O vacancy near the interface of the (001) face of monoclinic HfO2 on amorphous SiO2, 6.0 Å into the amorphous SiO2 from interface 1, total charge 0, reaction: Si-Si + a free H atom → Si• + H-Si, or a bridge of H | HISS (remark: one path at one site in one model; not checked against measurements) | energy of the initial state relative to the neutral site alone and a free H atom 0.04 eV | energy of the transition state relative to the neutral site alone and a free H atom 0.12 eV | energy of the final state relative to the neutral site alone and a free H atom -0.54 eV
Si4O5N2/Si(001) interface with a nearby oxygen vacancy, 4.7 Å into the amorphous Si4O5N2 from interface 1, total charge 0, reaction: among the atoms of Si-Si + a free H atom, a step that forms Si-H | HSE06 (remark: one path at one site in one model; the start was held apart, and is no minimum; not checked against measurements) | energy of the initial state relative to the neutral site alone and a free H atom 0.06 eV
oxygen vacancy near the a-SiO2/a-InGaZnO4 interface (model 2), 1.8 Å into the amorphous SiO2 from interface 1, total charge 0, reaction: Si-Si + a free H atom → Si• + H-Si, or a bridge of H | r²SCAN+rVV10 (remark: one path at one site in one model; may include a change elsewhere in the stack; not checked against measurements) | energy of the initial state relative to the neutral site alone and a free H atom -0.05 eV | energy of the transition state relative to the neutral site alone and a free H atom 0.01 eV | energy of the final state relative to the neutral site alone and a free H atom -2.61 eV
O vacancy near the o-Hf0.5Zr0.5O2(100)/a-SiO2 interface, 5.0 Å into the amorphous SiO2 from interface 1, total charge 0, reaction: Si-Si + a free H atom → Si• + H-Si, or a bridge of H | r²SCAN+rVV10 (remark: one path at one site in one model; may include a change elsewhere in the stack; the start is hardly a minimum; not checked against measurements) | energy of the initial state relative to the neutral site alone and a free H atom -0.15 eV